Computed values

Within DFT-HSE06, an O vacancy near the interface of amorphous HfO2 on amorphous In3GaZn2O8 (0.7 Å into the amorphous In3GaZn2O8 from interface 2, at a site bonded to 1 Hf + 3 In) (remark: one site in one model; not converged with the cell's size; a lower structure may be missing; this method missed its lab check) is found to have a defect effective U parameter centered on charge state +1 of -0.87 eV. Within r2SCAN+rVV10, the reaction Si-N + H2 → Si-H + H-N of one molecule with one Si-N bond in amorphous SiOCN with 11% H (modelled as Si40O40N18C10H14) (at one 1.74 Å bond picked for a low transition state, with the attacked Si bonded to 1 O, 1 N and 2 C, and the leaving N to 1 H and 2 Si at angles of 113° and 121° to the bond) (remark: the glass is a bond-switching model) is found to have a zero-point shift in the energy of the molecular precursor state at the bond (free gas and empty glass as reference) of 0.04 eV and a ZPE correction to ΔE_rxn (relative to the separated gas molecule and glass) of 0.27 eV.